Calculations on a Ga atom (bonded to 4 O; 1.89 Å from the defect) at an O vacancy (charge +2; the missing O was bonded to 1 In, 1 Ga and 1 Zn; nearest metals Zn at 1.7 Å, Ga at 1.9 Å, In at 2.3 Å, Ga at 3.5 Å and Ga at 3.8 Å) in a-In–Ga–Zn–O with cation ratio In:Ga:Zn = 2:3:1 with LAK on r2SCAN geometries (remark: such values missed their lab check; a learned potential made the glass; the sign means little, as η is near 1) yield a quadrupole interaction constant C_Q of the ⁷¹Ga nucleus of 13.7 MHz. Calculations on an O atom (bonded to 2 Ga and 1 Zn; 2.49 Å from the defect) at interstitial H (charge -1; as H on metal; nearest metals Ga at 1.5 Å, Zn at 2.1 Å, Ga at 2.7 Å, Zn at 2.9 Å and Ga at 3.1 Å) in Ga-Zn-O in the amorphous phase (Ga:Zn at. ratio 1:1) with HSE06 on r2SCAN geometries (remark: such values missed their lab check; a learned potential made the glass; usually not the lowest form at this charge) yield a NQCC C_Q for ¹⁷O of 5.31 MHz. Calculations on the reaction Si-N + HCl → Si-Cl + H-N of one molecule with one Si-N bond in silicon-rich hydrogenated amorphous silicon nitride (SiN:H) with 13% H (modelled as Si52N56H16) (at one 1.76 Å bond picked for a low product, with the attacked Si bonded to 1 H, 2 N and 1 Si, and the leaving N to 3 Si at angles of 119° and 125° to the bond) with r2SCAN+rVV10 (remark: barely checked against measurements; the glass is a bond-switching model; probably about 0.2 eV too low, to judge by coupled cluster on molecules; the highest of 2 saddles; leaves out any barrier to the bond's final parting; a higher saddle may lie on the way) yield a ΔE‡ (relative to the separated gas molecule and glass) of 0.57 eV and a barrier height from the molecule's lowest-energy configuration adjacent to the bond of 0.95 eV. Calculations on a 5-atom Re nanocluster on a bare rutile TiO2(110) support (lowest-lying isomer found, unreacted with the support) with rev-vdW-DF2 (remark: the same calculation in r2SCAN+rVV10 missed its lab check; rests on an intact structure that is metastable against reacting with the surface; depends on the slab's thickness) yield an energy released per atom when isolated adatoms aggregate into the cluster (positive if exothermic) of 2.23 eV and an energy required to detach a single atom from the cluster onto the bare surface as an isolated adatom of 3.14 eV.